Simulation summary

With r2SCAN, we obtain for the 12 non-hydroxyl O atoms (those within 4 Å of the defect) at interstitial H (charge +1; as a hydroxyl; nearest metals Ga at 2.4 Å, Ga at 2.4 Å, Ga at 2.8 Å, Ga at 3.0 Å and Ga at 3.1 Å) in amorphous Ga-Zn-O with Ga:Zn = 5:1 (remark: not checked against measurements; a learned potential made the glass; without the cell's charged background, about 0.2 eV higher per unit of positive charge) a mean initial-state O 1s binding-energy shift (relative to the same atoms without the defect) of 0.20 eV. Calculations on Sn on Ga's site next to interstitial F in wurtzite GaN [P63mc] (charge +1, spin 1/2, about C1 symmetry, nucleus: Sn with 4 N at 2.05 to 2.07 Å and 1 F at 2.23 Å, part of the defect, 4.08 Å from the atom with the most spin) with HSE06 yield a net spin on the atom (in its Voronoi cell) of 0.000 electrons and a net d spin on the atom (in its PAW sphere) of 0.001 electrons. Calculations on gaseous SiFCl3 (name: trichlorofluorosilane) with G0W0@ωB97X-D3(BJ)//ωB97X-D3(BJ) yield a binding energy of occupied level 7 (counted from the highest, with levels of like energy grouped) of 17.1 eV and a binding energy of occupied level 8 (counted from the highest, with levels of like energy grouped) of 19.5 eV. Calculations on the gas-phase ligand exchange CrO2Cl2 + Al(N(CH3)2)3 → CrO2(N(CH3)2)Cl + Al(N(CH3)2)2Cl with ωB97X-D3(BJ) yield an activation entropy at 298 K and 1 bar (from separated reactants, singlet path) of -174.1 J/(mol K) and a zero-point contribution to the activation enthalpy (from separated reactants, singlet path) of 1.9 kJ/mol. With r2SCAN, we obtain for a C–Y defect pair (C_O–Y_Hf) in monoclinic hafnium dioxide [P2₁/c, monoclinic] (in its lowest form at each charge) (remark: the supercell may bias an open shell's anisotropy; not checked against measurements) a slope of the formation energy with tensile biaxial strain in the (001) plane (charge +2, Fermi level at the valence band top) of -177 meV/% and a slope of the formation energy with tensile strain under uniaxial stress along [100] (charge +2, Fermi level at the valence band top) of -25 meV/%. Calculations on the reaction O-Fe(iPr-amd)* + H2 → O-FeH* + HiPr-amd (co-reactant's ligand exchange; following O-H* + Fe(iPr-amd)2 → O-Fe(iPr-amd)* + HiPr-amd; the grafted Fe is bonded to one O and one OH of the surface; iPr-amd = N,N'-diisopropylacetamidinato) on alpha-cristobalite SiO₂ (101) surface, single silanol coverage 4.9 /nm² (1.63 nm² cell) with r²SCAN+rVV10 yield a Bader charge of the reacting Fe atom at the transition state of 1.32 e. Calculations on an In atom (with a share of the trapped electrons; neighbours O at 2.10, 2.25, 2.26 and 2.30 Å; nearest metal In at 2.74 Å; 1.98 Å from the defect) at an O vacancy with one H 3.9 Å away (charge -1; as H on metal; the missing O was bonded to 2 In and 1 Ga; the metals nearest to the vacant site are In at 1.6 Å, In at 2.0 Å, In at 2.9 Å, In at 3.5 Å and Ga at 3.5 Å) in InGaZnO₄ (amorphous, low density, 5.24 g/cm³) with r2SCAN (remark: a learned potential made the glass; metals trap two of the electrons, and in HSE06 such forms are almost never as stable as charge +1) yield a gain of s electrons in the atom's sphere (relative to the same atom without the defect) of 0.11. With r2SCAN, we obtain for an O atom (bonded to 4 In; to 3 In without the defect; 3.26 Å from the defect) at an O vacancy with one H 3.6 Å away (charge -1; as H on metal; the missing O was bonded to 3 In and 1 Ga; the metals nearest to the vacant site are Ga at 1.3 Å, In at 1.7 Å, In at 2.6 Å, In at 2.6 Å and In at 3.7 Å) in amorphous In-Ga-O with In:Ga = 3:1 (remark: such values missed their lab check; a learned potential made the glass; metals trap two of the electrons, and in HSE06 such forms are almost never as stable as charge +1) a quadrupole coupling C_Q of ¹⁷O of -2.92 MHz and a field-gradient asymmetry η of 0.51. With r2SCAN, we obtain for an O atom (bonded to 3 In and 1 Zn; 2.94 Å from the defect) at interstitial H (charge +1; as a hydroxyl; nearest metals In at 2.6 Å, In at 2.8 Å, In at 2.9 Å, In at 2.9 Å and In at 3.1 Å) in amorphous In-Zn oxide (In:Zn = 5:1) (remark: not checked against measurements; a learned potential made the glass; without the cell's charged background, about 0.2 eV higher per unit of positive charge; with the core hole its sign may differ) an initial-state O 1s binding-energy shift (relative to its element's mean in the defect-free film) of -0.09 eV and an initial-state O 1s binding-energy shift (relative to the same atom without the defect) of -0.12 eV. Calculations on Cd on Ga's site next to Zn on Ga's site in zinc-blende GaP [F-43m] (charge -1, spin 1/2, about Cs symmetry, nucleus: P with 3 Ga at 2.34 to 2.36 Å and 1 Zn at 2.39 Å, 3.69 Å from the atom with the most spin) with HSE06 (remark: the isotropic part lacks core polarization) yield a principal ³¹P hyperfine value (smallest in size) of 42.5 MHz, a principal ³¹P hyperfine value (middle in size) of 44.3 MHz and a principal ³¹P hyperfine value (largest in size) of 184 MHz. With optB88-vdW//rev-vdW-DF2, we obtain for the loss of one H atom from adsorbed CH₃CH(CH₃)OH to the Rh(111) surface, leaving CH₃C(CH₃)OH* and H*, at a PF₃ precoverage of 3.0 per nm² (1.01 nm² cell) (remark: the same calculation in rev-vdW-DF2 missed its lab check on clean surfaces' barriers; any barrier to entering the layer is left out) an energy of the transition state relative to the gas-phase reactant of -0.24 eV. With r2SCAN, we obtain for a suspended (001)-oriented film, 1.14 nm in thickness, of TaP (tantalum monophosphide) [I4₁md, tetragonal] (8 atomic layers, unlike faces with the top one Ta-terminated, with 9 N atoms/nm² adsorbed in an ordered layer on the top face, 300 K, current along the more conductive in-plane <100> axis, by projection on atomic spheres) a share of the ballistic conductance (layer 6 from the top, P) of 2.7 %, a share of the ballistic conductance (layer 7 from the top, Ta) of 16.2 % and a share of the ballistic conductance (layer 8 from the top, P) of 10.0 %. With DD-PBE0 on HSE06 geometries, we obtain for an In–Ni defect pair (In_Si–Niᵢ) in diamond cubic elemental silicon (charge 0, spin 1/2, about Cs symmetry, nucleus: Si with 4 Si at 2.36 Å, 5.89 Å from the atom with the most spin, mean of 2 alike) (remark: the isotropic part lacks core polarization) an isotropic ²⁹Si hyperfine coupling a of -14.8 MHz and an axial ²⁹Si hyperfine coupling b (A∥ = a + 2b) of -2.91 MHz. Calculations on the gas-phase ligand exchange Hf(N(CH3)2)3Cp + AlCl3 → Hf(N(CH3)2)2CpCl + Al(N(CH3)2)Cl2 with PW6B95-D3(BJ)//ωB97X-D3(BJ) (remark: not checked against measurements) yield a reaction enthalpy at 298 K of -65.9 kJ/mol. Calculations on an O atom (neighbours Ga at 1.88 Å (which has 4 O), Zn at 1.97 Å (4 O), In at 2.05 Å (5 O); 2.72 Å from the defect) at an O vacancy (charge 0; the missing O was bonded to 1 In and 2 Ga; nearest metals Ga at 1.5 Å, In at 1.9 Å, Ga at 2.2 Å, Ga at 3.4 Å and Ga at 3.5 Å) in amorphous In-Ga-Zn oxide (In:Ga:Zn = 3:2:1) with r²SCAN with a full core hole (remark: such values missed their lab check; a learned potential made the glass) yield a shift of the onset of the O K-edge absorption (relative to the same atom without the defect) of 0.02 eV and a shift of the centroid of the O K-edge absorption (relative to the same atom without the defect) of -0.16 eV. With DD-RSH-CAM, we obtain for interstitial Co in HfZrO₄ (hafnium zirconate) [Cmmm, orthorhombic] (remark: a lower state may be missing; this method missed its lab check) a highest stable charge of 3 e and a lowest stable charge of -1 e. Calculations on antimony cluster (n = 4) on a bare RuAl(110) substrate (lowest form found, unreacted with the surface) with PBEsol (remark: the same calculation in r2SCAN+rVV10 missed its lab check) yield a binding energy per atom against isolated adatoms (positive if bound) of 0.04 eV, an energy to detach one atom as an isolated adatom of 0.13 eV, a binding energy per atom against free atoms (positive if bound) of 4.65 eV and an energy to split into adsorbed clusters of 2 and 2 atoms of 0.00 eV. Calculations on interstitial K in zinc-blende ZnS [F-43m, cubic] with HSE06 yield a distance from the K atom to its nearest neighbour, S (charge 0) of 2.65 Å. With RPBE//rev-vdW-DF2, we obtain for the elementary step SiHCl₃* → SiCl₃* + H* over Ni/Si-terminated NiSi(111) with 7.8 Ni adatoms per nm² (1.16 nm² cell) (remark: an adsorbed state may be short-lived; it may split as it lands; no saddle, as the path falls straight to the products) an energy of the proposed path's top above the adsorbed reactant of 0.16 eV. With r2SCAN, we obtain for iridium interstitial in amorphous GeSe (charge +1, mean over cells' lowest sites) (remark: a learned potential made the glass) a Bader charge of Ir of -0.41 e and a net spin moment of 0.0 μB. Calculations on a C atom (bonded to 3 H and N; one of 3 alike) of intact adsorbed NMe3 on bare, distorted (100) surface of cubic TaN (coverage 0.65 per nm²) with r²SCAN+rVV10 (remark: the thin slab distorts; the surface is metastable, as it has a lower form) yield a shortest bond length C-H of 1.09 Å, a longest bond length C-H of 1.10 Å, a bond length C-N of 1.48 Å and a height above the adsorbate-free surface's top heavy atom of 2.4 Å. With ωB97M-V/C-PCM//B3LYP-D4, we obtain for HO₂⁻-induced Si–O scission in Si(OSiH₃)₂(OH)-OH (a cluster mimicking SiO₂) in aqueous medium via a pathway that preserves the reagent's O–O bond (3 further explicit waters, etchant at 1 mol/L, associative path) (remark: this method missed its lab check) a Gibbs energy barrier at 25 °C (largest rise from the reactants or any minimum reached first) of 69.2 kJ/mol and a log10 of the Eyring rate per bond in s⁻¹ (25 °C, 1 mol/L of etchant) of 0.7. Calculations on the reaction H2S → SH* + H* (dissociative adsorption) on uncovered rutile TiO₂(110) (1.15 nm² cell) with rev-vdW-DF2//r²SCAN+rVV10 (remark: not checked against measurements; sensitive to the slab's thickness) yield an adsorption energy before reaction (negative if bound) of -0.73 eV and a reaction energy (from the separated reactants to the product) of -0.85 eV. Calculations on a hydroxyl's O at interstitial H (charge +1) in amorphous Ga-Zn oxide (Ga:Zn = 1:5) with LAK with a full core hole on r²SCAN geometries (remark: such values missed their lab check; a learned potential made the glass; some sites include a lasting rearrangement of the glass) yield a shift of the onset of the O K-edge absorption (relative to the same atom without the defect, mean over 28 sites) of 1.74 eV, a shift of the onset of the O K-edge absorption (relative to the same atom without the defect, lowest of 28 sites) of 0.79 eV, a shift of the onset of the O K-edge absorption (relative to the same atom without the defect, highest of 28 sites) of 2.23 eV, a scatter (1σ) of the shift of the onset of the O K-edge absorption (over 28 sites) of 0.33 eV, a shift of the onset of the O K-edge absorption (relative to the same atom without the defect, mean over the 5 sites where it's bonded to 1 Ga and 2 Zn) of 1.51 eV and a shift of the onset of the O K-edge absorption (relative to the same atom without the defect, mean over the 19 sites where it's bonded to 3 Zn) of 1.77 eV.